First-principles data

vdW-DF3-opt2 predicts that tetragonal ZrSnTe (space group P4/nmm, no. 129) has a density of 7.72 g/cc, a decomposition energy (negative if stable) of -55 meV atom⁻¹ and a DOS at the Fermi level of 0.24 per eV per atom. Measurements on it find a density of 7.826 g/cm³ (tetragonal, calculated from X-ray cell).
r²SCAN predicts that tetragonal ZnSnAs2 (space group P-4m2, no. 115) has a density of 5.49 g/cc, a decomposition energy (negative if stable) of -90 meV atom⁻¹ and a cohesive energy per atom of 2.88 eV atom⁻¹. In the lab, ZnSnAs2 (I-42d) shows a density of 5.53 g/cm³ (298 K, pycnometry).